DFT results

LaNiIn2 (Cmmm) / r²SCAN+rVV10 (remark: doubtful: it includes the strain energy of another functional's geometry) / formation energy: -0.53 eV/atom
molybdenum mononitride (MoN) (P63/mmc) / vdW-DF-cx (remark: doubtful: it includes the strain energy of another functional's geometry) / formation energy: -0.83 eV/atom; vs lab value: MoN (phase not stated): formation enthalpy = -17 kcal/mol, or -0.369 eV/atom
ordered In0.25Ga0.75S (P3m1) / LDA / formation energy: -0.78 eV/atom
KAgO (F-43m) / SevenNet-0 (machine-learned potential) / formation energy: -0.39 eV/atom